DFT results

orthorhombic Sr2Au3Ag4 intermetallic [Fmmm, No. 69], uniaxially strained by +1.5% along [001]; MACE-MPA-0 (machine-learned potential); cell volume per atom 22.6 Å³ per atom
rhombohedral barium hexafluoroiridate(IV) [R-3m, No. 166], uniaxially strained by -3% along [11-20]; DFT (r2SCAN) (remark: doubtful); strain-induced change in total energy 2.654 meV per atom
Pb3Sn3S4Se2 [P3m1], -3% uniaxial strain along [11-20]; MACE-MPA-0 (machine-learned potential); cell volume per atom 26.9 Å³ per atom
hexagonal manganese(II) selenide [P6_3/mmc, No. 194], up-down-up-down spin configuration; DFT-LDA; magnetization M 0.00 μ_B/atom
Ca4S3 [R-3m]; hybrid DFT (HSE06); cell volume per atom 26.1 Å³ per atom
triclinic C10H18Br2N4S2Sn [P-1, No. 2], uniaxially strained by +1.2% along [010]; HISS (remark: doubtful: the cells may differ in a second way, such as a distortion that only some of them made, so their differences needn't come from the stated change); computed minimum direct energy gap 5.007 eV; direction-averaged hole mass m_h (harmonic mean) 2.953 mₑ
tetragonal Au2GaAsSe4 [I-4, No. 82]; AM05; median optical transition energy E_med 1.903 eV
CuF3 [C2/m]; HSE06+D3(BJ) (remark: doubtful: the result may have an error that comes from the set-up or the analysis); median optical transition energy E_med 5.820 eV